DFT results

1. amorphous Al2O3 with 7.2 OH per nm², reaction [C4H12NSi]* + Ru(tmm)(CO)3 → [C4H12NSi]Ru(tmm)(CO)2* + CO (Ru(tmm)(CO)3 = tricarbonyl(trimethylenemethane)ruthenium) at a full inhibitor layer of bis(dimethylamino)dimethylsilane (bound by SiMe2(NMe2)2 + H* → SiC4H12N* + C2H7N; 1.8 per nm²), 1.11 nm² cell: optB88-vdW//r²SCAN+rVV10 (remark: not checked against measurements; one patch of a glass that a learned potential made; the slab has a lower form) reaction energy to the adsorbed products, relative to the separated reactants 0.80 eV, reaction energy including product desorption, relative to the separated reactants 0.80 eV
2. SiBr$_{3}$CH$_{3}$* → SiBr$_{3}$* + CH$_{3}$* on the Si-terminated (10-11) surface of hexagonal MoSi$_{2}$: harmonic transition-state theory on RPBE//rev-vdW-DF2 log10 of the reactive sticking probability at 300 °C -21.8